[r2SCAN+rVV10] suspended 8-cation-layer-thick membrane cut parallel to the (100) plane of polar orthorhombic HfO₂ (Pmn2_1), indexed on a 3.4 × 5.1 × 3.8 Å cell, with 2 H2O taken up on each face per 39 Å² cell (remark: not checked against measurements): deviation of the cation interplanar spacing d_1,2 from its bulk value (planes indexed from the surface, averaged over the two film surfaces) = -4.8 %, deviation of the cation interplanar spacing d_2,3 from its bulk value (planes indexed from the surface, averaged over the two film surfaces) = 2.0 %, deviation of the cation interplanar spacing d_3,4 from its bulk value (planes indexed from the surface, averaged over the two film surfaces) = -1.3 %, deviation of the cation interplanar spacing d_4,5 from its bulk value (planes indexed from the surface, averaged over the two film surfaces) = 1.3 %
[r2SCAN+rVV10] Pca2_1 Hf₀.₅Zr₀.₅O₂ (111) slab in vacuum (5 cation layers), polar axis c, Hf and Zr in alternate planes, with 4 × (O replaced by NH) on each face per 45 Å² cell (remark: not checked against measurements): percent change in the distance between cation planes 1 and 2 with respect to the bulk (counting from the positively polarized surface) = -1.9 %, percent change in the distance between cation planes 2 and 3 with respect to the bulk (counting from the positively polarized surface) = 0.6 %, percent change in the distance between cation planes 3 and 4 with respect to the bulk (counting from the positively polarized surface) = 0.4 %, percent change in the distance between cation planes 4 and 5 with respect to the bulk (counting from the positively polarized surface) = -3.0 %
[r2SCAN+rVV10] Pca2_1 ZrO₂ (011) slab in vacuum (12 cation layers), polar axis c, with 3 H2O taken up on each face and 1 × (H⁺ taken off on the positive face and H⁺ added on the negative face) per 38 Å² cell (remark: not checked against measurements): percent change in the distance between cation planes 1 and 2 with respect to the bulk (counting from the positively polarized surface) = -8.3 %, percent change in the distance between cation planes 2 and 3 with respect to the bulk (counting from the positively polarized surface) = 1.7 %, percent change in the distance between cation planes 3 and 4 with respect to the bulk (counting from the positively polarized surface) = -1.5 %, percent change in the distance between cation planes 5 and 6 with respect to the bulk (counting from the positively polarized surface) = -0.4 %, percent change in the distance between cation planes 6 and 7 with respect to the bulk (counting from the positively polarized surface) = 0.0 %